Simulation summary

ordered Ba<sub>0.875</sub>Sr<sub>0.125</sub>TiO<sub>3</sub> (1 0 0) (I4mm), outermost layer Ti<sub>8</sub>O<sub>16</sub>, subsurface Ba<sub>7</sub>SrO<sub>8</sub>, from the bulk band edges by r²SCAN -> IP 6.68 eV
C<sub>20</sub>H<sub>28</sub>N<sub>8</sub>Na<sub>2</sub>NiO<sub>6</sub> (0 1 2) (P-1), outermost layer N (out of NH), subsurface H (out of 3 H), C (out of C<sub>2</sub>O), H (out of CNH), CN (out of C<sub>2</sub>NH<sub>2</sub>), H (out of CH), C (out of CH), CH<sub>2</sub> (out of C<sub>2</sub>NH<sub>2</sub>), OH, CN (out of CNH), CO (out of C<sub>2</sub>O), 2 H (out of 3 H), Na, H (out of NH) and C, from the bulk band edges by r2SCAN+rVV10 -> IP 5.17 eV
α-cristobalite SiO<sub>2</sub> (0 0 1), outermost layer O, subsurface Si, from the bulk band edges by HSE -> IP 10.80 eV; vs expt.: SiO2 (amorphous): ionisation energy 9.4 eV
La<sub>5</sub>Li<sub>5</sub>Si<sub>4</sub>N<sub>12</sub> (1 0 1) (P-4b2), outermost layer LaN<sub>2</sub> (out of LiLaSiN<sub>2</sub>), subsurface LiN, from the bulk band edges by r²SCAN -> IP 3.65 eV
Te (10-11) (R-3), outermost layer Te, subsurface Te, Te, Te and Te, from the bulk band edges by HSE -> IP 5.04 eV; vs expt.: Te (P3121): ionisation energy 4.9 eV (photoemission threshold)
BaGa2O4 (P6322), (0001) surface, ending in Ga over 3 O, from the bulk band edges by HSE -> IP 7.38 eV
CaSb<sub>2</sub>F<sub>8</sub> (2 0 -1) (C2/m), outermost layer F, subsurface F and 2 F, from the bulk band edges by r2SCAN+rVV10 -> IP 8.01 eV
ordered Sn<sub>0.875</sub>Ge<sub>0.125</sub>O<sub>2</sub> (0 1 0) (Immm), outermost layer 4 O, subsurface Sn<sub>7</sub>GeO<sub>8</sub>, from the bulk band edges by HSE -> IP 8.97 eV
ordered Hf<sub>0.5</sub>Zr<sub>0.5</sub>O<sub>2</sub> (1 1 -1) (P2<sub>1</sub>/c), outermost layer O, subsurface HfZrO<sub>2</sub>, from the bulk band edges by HSE -> IP 8.43 eV
Ni<sub>4</sub>MgO<sub>8</sub> (10-11) (R-3m), outermost layer O, subsurface O and MgNi<sub>2</sub>, from the bulk band edges by r2SCAN+U -> IP 6.78 eV
IrMn<sub>2</sub>Ba<sub>3</sub>O<sub>9</sub> (10-11) (R-3m), outermost layer half a plane of BaO, subsurface Ba, from the bulk band edges by HSE -> IP 3.98 eV
AgSiF5 (C2/c), (010) surface, ending in 2 F over Ag, from the bulk band edges by HSE -> IP 8.47 eV
YCuZnAs2 (yttrium copper zinc arsenide) (P3m1, No. 156), (10-12) face, top layer As, then Zn, from the bulk band edges by r²SCAN -> IP 4.13 eV
ZnCoF6 (R-3), (10-11) surface, ending in half a plane of Zn over F, from the bulk band edges by r2SCAN+U -> IP 10.32 eV
ordered ZnSe<sub>0.5</sub>S<sub>0.5</sub> (10-10) (P3m1), outermost layer ZnS, subsurface ZnSe, from the bulk band edges by r²SCAN -> IP 5.89 eV
Ni3Fe4(PO4)6 (P-1), (010) surface, ending in half a plane of O over half a plane of O and FeO, from the bulk band edges by HSE -> IP 8.39 eV